We ran DFT-PBEsol on Zr4N5 (C2/m) and found that its ΔE_f is -1.75 eV/atom.
We ran SevenNet-l3i5 (machine-learned potential) on Hf2Zn2Ga(100) surface (P4/mbm) (9.6 Å slab) and found that its surface energy is 1.27 J m⁻².
We ran DFT-PBEsol on Bi substituting for S (site 2 of 3) in NaScP2S6 (Fdd2) (1 in 24) (remark: doubtful) and found that its theoretical largest gap near E_F is 0.978 eV.
When a neutral Ra vacancy in Ra2MnF6 (P-3m1) (27-atom cell, from the pure elements) is calculated with DFT-PBEsol (remark: doubtful: the cell's symmetry or starting geometry may have kept it from a lower structure), the energy of formation is 5.35 eV.
We ran r²SCAN+D3(BJ)-ATM on Bi replacing Zn in ZnN6 (C2) (substituted fraction x = 1/6) and found that its total spin moment per cell is 1 μB and its maximum site-projected spin moment is 0.220 μB.
When the neutral Rb vacancy (9-fold site) in Cs4Rb2SbBi (P-6m2) (32-atom supercell, referenced to the pure elements) is calculated with r²SCAN+SOC (remark: doubtful: it includes the strain energy of another functional's geometry), the energy of formation is 1.16 eV.
We ran DFT-r2SCAN on a film with its surfaces parallel to the (010) planes of SrWO4 (strontium tungsten oxide) (~12 Å thick, indexed on the ordered crystal's axes, outermost O replaced by S) and found that its theoretical direct band gap is 2.240 eV.
We ran DFT-HSE06 on Ge replacing Al (10-fold site) in PdAl2 (Pnma) (substituted fraction x = 1/16) and found that its DOS near E_F (about ±0.4 eV) is 0.196 states/eV per atom.